Calculated properties

Crystal, System, Functional, Remark, Result
the reaction AlH3Br* → AlH3* + Br* on Al-terminated Al3Ta(110), -, harmonic transition-state theory on r2SCAN+rVV10//rev-vdW-DF2, the same calculation in rev-vdW-DF2 missed its lab check on barriers, "log10 of the forward rate constant in s⁻¹ (200 °C) 11.3; log10 of the forward rate constant in s⁻¹ (300 °C) 11.6; log10 of the forward rate constant in s⁻¹ (400 °C) 11.9; log10 of the backward rate constant in s⁻¹ (300 °C, per site at unit coverages) 11.0"
h-AlN (layers fixed flat) with 8.33% In on the cation sublattice in fully substituted c-axis columns, "Al44In4N48 supercell, cell shape and volume relaxed to zero stress", r2SCAN+rVV10, not checked against measurements, lattice constant a 3.321 Å; lattice constant c 4.242 Å
the gas-phase reaction SiF3(OMe) → SiHF3 + HCHO, -, CCSD(T)//PBE0-D3(BJ), not checked against measurements, reaction enthalpy at 298 K 197.8 kJ/mol
gaseous GaMe2(OPh), -, PBE0-D3(BJ), -, dipole moment 2.51 D; HOMO energy -6.22 eV; calculated HOMO-LUMO gap 5.55 eV; zero-point energy 437.0 kJ/mol; standard entropy at 298 K 460 J/(mol K); harmonic wavenumber of the strongest infrared band 1310 cm-1